monoclinic Pb₃Sn₃Se₂Te₄ in C2/m by GGA-PBEsol => lowest ω_opt(Γ) (< 0 if imaginary) 21.03 cm⁻¹
In3GaAl2Sb6 in P3m1 by r²SCAN => lowest ω_opt(Γ) (< 0 if imaginary) 24.82 cm⁻¹, directionally averaged lattice thermal conductivity κ_L at 300 K 11.41 W/mK, basal-plane (⊥ c) lattice thermal conductivity at T = 300 K 13.64 W/mK, average lattice thermal conductivity of the isotopically pure crystal at 300 K 11.54 W/mK
rock-salt InSe in Fm-3m, +2.25% biaxial strain in the (001) plane by GGA-PBEsol => lowest ω_opt(Γ) (< 0 if imaginary) 69.81 cm⁻¹
rhombohedral CB₄Cl₆O in R3m, at 1.5 GPa by PET-OMat-S+D3(BJ) (machine-learned potential) => lowest ω_opt(Γ) (< 0 if imaginary) 11.63 cm⁻¹
rhombohedral In₂Ga₃NAs₄ in R3m, +3% biaxial strain in the (0001) plane by PET-OMat-S (machine-learned potential) => lowest ω_opt(Γ) (< 0 if imaginary) 34.12 cm⁻¹
scheelite strontium tungstate, +1.5% uniaxial strain along [110] by r²SCAN => lowest ω_opt(Γ) (< 0 if imaginary) 76.42 cm⁻¹, relative permittivity ε_r (electronic contribution, averaged over directions) 3.333, direction-averaged n(0) 1.826; vs measured: unstrained SrWO4 (scheelite, I41/a): refractive index 1.8897 (single crystal, at 632.8 nm, in the basal plane, minimum deviation prism)
Ti2CuSn in P4/mmm by GGA-PBEsol => lowest ω_opt(Γ) (< 0 if imaginary) 132.2 cm⁻¹, phonon resistivity ρ_ph perpendicular to c at T = 300 K 18.71 micro-ohm cm, ρ_c (phonon-limited, 300 K) 45.64 micro-ohm cm, electron-phonon coupling constant λ 0.397, electron MFP at 300 K 4.235 nm
AgInCl4 in I-4, at 3 GPa by HSE => lowest ω_opt(Γ) (< 0 if imaginary) 34.80 cm⁻¹
cubic CaYCdAg in F4̄3m by GGA-PBEsol => lowest ω_opt(Γ) (< 0 if imaginary) 64.83 cm⁻¹, electron-phonon coupling constant λ 0.343, electron MFP at 300 K 6.630 nm
rhombohedral GeBi₂Se₄ in R3̄m, at 1.5 GPa by GFN1-xTB (tight binding) => lowest ω_opt(Γ) (< 0 if imaginary) -183.1 cm⁻¹
GaB2P2Sb in P3m1, at 10 GPa by r²SCAN => lowest ω_opt(Γ) (< 0 if imaginary) 81.97 cm⁻¹
cubic CrFe₄Pt in F4̄3m by GGA-PBEsol (remark: doubtful) => lowest ω_opt(Γ) (< 0 if imaginary) 137.2 cm⁻¹
L21 ScCo₂Sn, -1.5% biaxial strain in the (001) plane by PET-OMat-S (machine-learned potential) => lowest ω_opt(Γ) (< 0 if imaginary) 183.1 cm⁻¹
tetragonal CsNaHgTe₂ in I4̄m2 by vdW-DF-C09 => lowest ω_opt(Γ) (< 0 if imaginary) 47.91 cm⁻¹
L21 MnFe₂Ga in Fm3̄m by DFT-LDA (remark: not the ground state) => lowest ω_opt(Γ) (< 0 if imaginary) 227.5 cm⁻¹
triclinic In₄AlGaP₄Sb₂ in P1 by MACE-MPA-0 (machine-learned potential) => lowest ω_opt(Γ) (< 0 if imaginary) 46.17 cm⁻¹